First-principles data

Al2CO [Pna21] / r2SCAN+rVV10 (remark: with a line 74% as strong at 783 cm⁻¹) / position of the strongest Raman peak between 700 and 1400 cm⁻¹: 723 1/cm
calcite-type BGaO3 / TASK / computed offset of the lowest direct gap above the band gap from the TASK meta-GGA: 0.02 eV
BaMg2P2 [P-3m1] / derived from AMSET without the carriers' screening of phonons (r2SCAN's bands fitted to HSE06's, with spin-orbit coupling), and from the phonons' Boltzmann equation (r2SCAN) / maximum n-type thermoelectric figure of merit at 900 K (κL scaled from 300 K): 0.569
HfO3Rb2 [Pnma] / r²SCAN / average sound velocity vm: 2.13 km s⁻¹ / fastest elastic wave speed in any crystal direction: 4.95 km s⁻¹ / lowest elastic wave velocity along any direction: 1.29 km s⁻¹ / Zac (polycrystalline): 21.5 MRayl / Cahill minimum thermal conductivity κ_min at 300 K: 0.57 W m⁻¹ K⁻¹
YAlO3 [Pnma], (001) surface / r²SCAN / specific surface energy: 1.8 J/m^2
K2ThMo3O12 [C2/c] / r²SCAN / a-axis lattice thermal conductivity at 300 K (r2SCAN, phonon BTE): 0.90 W m⁻¹ K⁻¹ / BTE-calculated b-direction phonon thermal conductivity κph at 300 K in r2SCAN: 0.75 W m⁻¹ K⁻¹ / lattice thermal conductivity along the c axis at 300 K (BTE, r2SCAN): 1.41 W m⁻¹ K⁻¹ / phonon MFP at 50% of cumulative κL at 300 K from the Boltzmann transport equation with r2SCAN: 7.2 nm / lattice contribution to the thermal conductivity at 300 K (directional average, single isotope per element, r2SCAN + BTE): 0.99 W m⁻¹ K⁻¹ / r2SCAN BTE 4ph share of heat-carrying phonon scattering at T = 300 K: 17.8 %
NOTi3 [Imm2], spin-orbit: if heavy / isotropic Eliashberg theory in r2SCAN / superconducting transition temperature from isotropic Eliashberg theory: 6.1 K
Gd4Te7 [P2] / r2SCAN+rVV10 / shear modulus G: 31 GPa / elastic modulus: 79 GPa